Computed values

Q: What does r²SCAN give for lithium protactinium oxide (Li<sub>7</sub>PaO<sub>6</sub>) in No. 1?
A: The energy of formation is -2.51 eV per atom.